DFT results

| Compound | Case | Functional | Remark | ¹¹⁵In NMR quadrupolar coupling parameter C_Q [MHz] |
|---|---|---|---|---|
| low-density a-InGaZnO4 (ρ = 4.75 g/cm³) | In atom (bonded to 5 O at 2.05 to 2.20 Å), non-defective cell, melt-quench realization 7 | r2SCAN with semicore states | such values missed their lab check, which had only other elements; a learned potential made the glass | 392 |